At the DFT-PBEsol level, cubic RuGe2 (ruthenium germanide) [Fm-3m, no. 225] shows a heat of formation of -0.04 eV/atom.
According to DFT-PBE, monoclinic YLuTa2O8 (yttrium lutetium tantalum oxide) [P2, no. 3] (remark: doubtful: it includes the strain energy of another functional's geometry) has a heat of formation of -3.39 eV/atom.